DFT results

Task: estimate the PBEsol result for the band of the bend of CH bonded to two C and Ru (mixed with the wag of CH2 bonded to two C; the 3rd highest in wavenumber of 8 such; one mode per cell) at the reacting site after the step Ru(chd)(CO)3 → Ru(chd)(CO)2* + CO (chd = 1,3-cyclohexadiene) on α-cristobalite SiO2(101) with 4.9 single silanols per nm² (1.6 nm² cell) (remark: such values missed their lab check in r2SCAN+rVV10; the product may have lower forms).
Answer: harmonic normal-mode frequency 1114 cm⁻¹